Computed values

Task: estimate the PET-OMat-S (machine-learned potential) result for Ru4GeSi3 (R3) (-2.4% uniaxial strain along [0001]).
Answer: strain energy 7.309 meV/atom and uniaxial stress (tension positive) -7.186 GPa

Q: What does SCAN give for WSTe (P-6m2) (+3.6% uniaxial strain along [11-20], other dimensions held) (remark: doubtful: it includes the strain energy of another functional's geometry)?
A: The strain energy is 5.346 meV/atom.

Task: estimate the Stillinger-Weber (force field) result for Zn3S2Se (P3m1) (+2% biaxial strain in the (0001) plane, other dimensions held).
Answer: strain energy 9.461 meV/atom and mean in-plane stress (negative in compression) 3.543 GPa

Q: What does DFT (PBEsol) give for cubic perovskite cesium cadmium fluoride (+2% biaxial strain in the (001) plane)?
A: The strain energy is 4.329 meV/atom and the mean in-plane stress (negative in compression) is 2.210 GPa.

Q: What does DFT (r2SCAN) give for CoPdSi4 (R-3m) (-3% uniaxial strain along [0001])?
A: The strain energy is 4.995 meV/atom and the uniaxial stress (tension positive) is -3.608 GPa.

Task: estimate the DFT (PBE) result for cubic Ba2YNbO6 (BYNO) (No. 225) (+0.75% biaxial strain in the (001) plane).
Answer: strain energy 1.441 meV/atom and mean in-plane stress (negative in compression) 2.149 GPa

Q: What does rigid-ion Morse (force field) give for orthorhombic ordered Ge0.5Si0.5O2 (No. 65) (+1.6% biaxial strain in the (001) plane, other dimensions held)?
A: The strain energy is 8.230 meV/atom and the mean in-plane stress (negative in compression) is 8.802 GPa.

Q: What does PET-OMAD-S (machine-learned potential) give for stannite-type copper zinc germanium selenide (+3% biaxial strain in the (001) plane, other dimensions held)?
A: The strain energy is 16.10 meV/atom and the mean in-plane stress (negative in compression) is 3.768 GPa.